CSe<sub>2</sub> [No. 205] (at 6 GPa) was studied in vdW-DF2 (remark: without LO-TO splitting), where its highest optical phonon frequency at Γ equals 1225 cm^-1.